Computed values

| compound | theory | remark | log10(k_d/s⁻¹) for desorption at 200 °C | log10(k_d/s⁻¹) for desorption at 300 °C | log10(k_d/s⁻¹) for desorption at 400 °C |
|---|---|---|---|---|---|
| Al(C2H5)2Cp adsorbed on Al/Rh-terminated RhAl(110) | detailed balance with unit sticking on optB88-vdW//rev-vdW-DF2 | the same calculation in rev-vdW-DF2 missed its lab check on binding energies | -3.9 | 0.4 | 3.4 |